{"compound": "LiC5H3O4N2·H2O", "space_group": "P1", "method": "r2SCAN+rVV10", "average second-order on-site IFC of Li atoms [N/m]": 88, "average second-order on-site IFC of C atoms [N/m]": 854, "average second-order on-site IFC of O atoms [N/m]": 466, "average second-order on-site IFC of N atoms [N/m]": 819, "average second-order on-site IFC of H atoms [N/m]": 248}
{"compound": "ordered Ba₀.₅Sr₀.₅Te₀.₅Se₀.₅", "space_group": "R3m", "method": "r2SCAN+rVV10", "average second-order on-site IFC of Ba atoms [N/m]": 68, "average second-order on-site IFC of Sr atoms [N/m]": 63, "average second-order on-site IFC of Te atoms [N/m]": 68, "average second-order on-site IFC of Se atoms [N/m]": 59}
{"compound": "ordered Hf₀.₅Zr₀.₅O₂", "space_group": "P2₁", "method": "r2SCAN", "average second-order on-site IFC of Hf atoms [N/m]": 355, "average second-order on-site IFC of Zr atoms [N/m]": 345, "average second-order on-site IFC of O atoms [N/m]": 220}
{"compound": "Ni₂₀Zr₃B₆", "space_group": "Fm3̄m", "method": "r2SCAN", "average second-order on-site IFC of Zr atoms [N/m]": 194, "average second-order on-site IFC of Ni atoms [N/m]": 172, "average second-order on-site IFC of B atoms [N/m]": 150}
{"compound": "Mn₂RuC₆N₆", "space_group": "P3̄1m", "method": "r2SCAN", "average second-order on-site IFC of Mn atoms [N/m]": 99, "average second-order on-site IFC of Ru atoms [N/m]": 575, "average second-order on-site IFC of C atoms [N/m]": 687, "average second-order on-site IFC of N atoms [N/m]": 597}
{"compound": "Zr₃Rb₂OF₁₂", "space_group": "R3̄m", "method": "r2SCAN", "average second-order on-site IFC of Rb atoms [N/m]": 43, "average second-order on-site IFC of Zr atoms [N/m]": 424, "average second-order on-site IFC of O atoms [N/m]": 268, "average second-order on-site IFC of F atoms [N/m]": 122}
{"compound": "ErRhSi", "space_group": "Pnma", "method": "r2SCAN", "average second-order on-site IFC of Er atoms [N/m]": 132, "average second-order on-site IFC of Rh atoms [N/m]": 131, "average second-order on-site IFC of Si atoms [N/m]": 148}
{"compound": "AcOCl", "space_group": "P4/nmm", "method": "r2SCAN", "average second-order on-site IFC of Ac atoms [N/m]": 186, "average second-order on-site IFC of O atoms [N/m]": 132, "average second-order on-site IFC of Cl atoms [N/m]": 48}
{"compound": "SnBa₄Te₅", "space_group": "I4", "method": "r2SCAN+rVV10", "average second-order on-site IFC of Ba atoms [N/m]": 60, "average second-order on-site IFC of Sn atoms [N/m]": 40, "average second-order on-site IFC of Te atoms [N/m]": 56}
{"compound": "Mo₄Y₂O₁₅", "space_group": "P2₁/c", "method": "r2SCAN", "average second-order on-site IFC of Y atoms [N/m]": 208, "average second-order on-site IFC of Mo atoms [N/m]": 950, "average second-order on-site IFC of O atoms [N/m]": 264}
{"compound": "SnPO₃F", "space_group": "P2₁/c", "method": "r2SCAN+rVV10", "average second-order on-site IFC of Sn atoms [N/m]": 158, "average second-order on-site IFC of P atoms [N/m]": 1025, "average second-order on-site IFC of O atoms [N/m]": 347, "average second-order on-site IFC of F atoms [N/m]": 226}
{"compound": "PtZnSbO₆", "space_group": "P3̄1c", "method": "r2SCAN", "average second-order on-site IFC of Zn atoms [N/m]": 76, "average second-order on-site IFC of Pt atoms [N/m]": 761, "average second-order on-site IFC of Sb atoms [N/m]": 442, "average second-order on-site IFC of O atoms [N/m]": 227}
{"compound": "CuCdF4", "space_group": "I4/mcm", "method": "r2SCAN", "average second-order on-site IFC of Cu atoms [N/m]": 254, "average second-order on-site IFC of Cd atoms [N/m]": 147, "average second-order on-site IFC of F atoms [N/m]": 114}
{"compound": "K2BaTa2O7", "space_group": "I4/mmm", "method": "r2SCAN", "average second-order on-site IFC of K atoms [N/m]": 46, "average second-order on-site IFC of Ba atoms [N/m]": 143, "average second-order on-site IFC of Ta atoms [N/m]": 491, "average second-order on-site IFC of O atoms [N/m]": 195}
{"compound": "Sb₂Te₂S", "space_group": "R3̄m", "method": "r2SCAN+rVV10", "average second-order on-site IFC of Sb atoms [N/m]": 78, "average second-order on-site IFC of Te atoms [N/m]": 78, "average second-order on-site IFC of S atoms [N/m]": 46}
{"compound": "Tl2O", "space_group": "R-3m", "method": "r2SCAN+rVV10", "average second-order on-site IFC of Tl atoms [N/m]": 60, "average second-order on-site IFC of O atoms [N/m]": 49}